Computed values

AlH2F on Al/Co-terminated CoAl(110) | r²SCAN+rVV10//rev-vdW-DF2 (remark: the same calculation in rev-vdW-DF2 missed its lab check on binding energies; the slab's lower magnetic state isn't used) | ΔG_ads (harmonic approximation, 200 °C, 10 Pa) -2.82 eV | ΔG_ads (harmonic approximation, 300 °C, 10 Pa) -2.58 eV | ΔG_ads (harmonic approximation, 400 °C, 10 Pa) -2.35 eV